Formula & Space group & Theory & Small-sphere absorption in water over the 400–700 nm range [μm²/μm³] & Small-sphere absorption in water over the 700–1350 nm range [μm²/μm³] \\
\hline
PdMg$_{2}$Sc$_{3}$ & No. 65 & r2SCAN & 27 & 6.6 \\